Simulation summary

[rev-vdW-DF2] PdS6Br2 [P-1, #2], +1% [001] uniaxial strain: effective mass of electrons = 1.08 mₑ
[hybrid DFT (HSE06)] La2CoLiC [P4/mmm, #123]: bulk modulus K = 79 GPa
[DFT (r2SCAN)] BaSrSbCl [R3m]: bulk modulus K = 23 GPa
[hybrid DFT (HSE06)] MgGa2O4 [Pnma], +2.25% shear strain between [100] and [010]: calculated direct band gap = 4.927 eV
[DFT (LDA)] Ni3AgSb2Bi [Cm, #8]: calculated band gap E_g = 0.0 eV
[DFT (PBEsol)] BaNbP2 [R-3m, #166]: electronic density of states near the Fermi level (within about 0.2 eV) = 0.596 states/eV per atom, Fermi velocity averaged over the Fermi surface = 3.812 10⁵ m/s
[evGW0@r²SCAN] C8H18N2O4 [C2/m], at 4 GPa: calculated band gap E_g = 8.2 eV
[SCAN+rVV10] InGaAl4Se6 [Cm, #8] (remark: doubtful): effective mass of electrons = 0.34 mₑ